First-principles data

r2SCAN on r2SCAN+rVV10 geometries gives an isolated slab with 6 metal-atom layers built from bulk ferroelectric Pca21 HfO2 in the (111) orientation (polar axis c, 1×2 cell, with 2 × (OH⁻ added on the positive face and H⁺ added on the negative face), doped with 2 Al for Hf and 1 O vacancy per 90 Å² cell, dopants in the outermost cation layer at the polarization's negative face) (remark: the same calculation in r2SCAN+rVV10 missed its lab check; includes a lasting rearrangement of the host) a segregation energy E_seg relative to the slab centre (negative = favourable) of -1.113 eV per Al. r2SCAN+rVV10 predicts that a free-standing (001) film of 6 cation layers cut from monoclinic (P21/c) ZrO2 (2×1 cell, bare, doped with 1 Al for Zr and 1 F for O per 54 Å² cell, dopants in the outermost cation layer) (remark: this method missed its lab check) has a segregation energy E_seg relative to the slab centre (negative = favourable) of -1.684 eV per Al.